{"compound": "organosilicate glass (SiCOH) with one methyl group to three Si (modelled as Si30C10O55H30)", "system": "one N2 molecule, at one cell's lowest site, centred 3.42 Å from the nearest atom of the undisturbed glass, closest contact N to H 3.15 Å, at rest", "method": "r2SCAN+rVV10", "remark": "the glass is a bond-switching model", "harmonic vibrational frequency of the guest's highest mode with the glass atoms frozen [cm^-1]": 2500, "harmonic wavenumber ν̃ of the 2nd highest guest mode in a rigid glass matrix [cm^-1]": 80, "harmonic wavenumber ν̃ of the 3rd highest guest mode in a rigid glass matrix [cm^-1]": 60, "harmonic vibrational frequency of the guest's 4th highest mode with the glass atoms frozen [cm^-1]": 40, "harmonic vibrational frequency of the guest's 5th highest mode with the glass atoms frozen [cm^-1]": 40}
{"compound": "hydrogenated a-SiCN containing 21 atom % H (Si46N32C26H28 supercell)", "system": "one CO2 molecule, at rest in the lowest-energy site of one cell, centered 1.59 Å from the nearest atom of the pristine glass, shortest contact O–H 1.94 Å", "method": "r2SCAN+rVV10", "remark": "the glass is a bond-switching model; for the intact gas, which may also react with the glass", "harmonic vibrational frequency of the guest's highest mode with the glass atoms frozen [cm^-1]": 2410, "harmonic wavenumber ν̃ of the 2nd highest guest mode in a rigid glass matrix [cm^-1]": 1360, "harmonic wavenumber ν̃ of the 3rd highest guest mode in a rigid glass matrix [cm^-1]": 610, "harmonic vibrational frequency of the guest's 4th highest mode with the glass atoms frozen [cm^-1]": 560, "harmonic vibrational frequency of the guest's 5th highest mode with the glass atoms frozen [cm^-1]": 310, "harmonic vibrational frequency of the guest's 6th highest mode with the glass atoms frozen [cm^-1]": 160}